Calculated properties

Calculations on InGa3N4 (space group P-4m2) (+1.2% biaxial strain in the (001) plane) with SevenNet-l3i5 (machine-learned potential) yield a minimum optical phonon frequency ω_min at the Γ point (imaginary modes negative) of 109.8 1/cm. With DFT (PBEsol), we obtain for CuNi2O3 (space group I4/mmm) (remark: doubtful: it includes the strain energy of another functional's geometry) a formation energy from the elements of -0.66 eV/atom.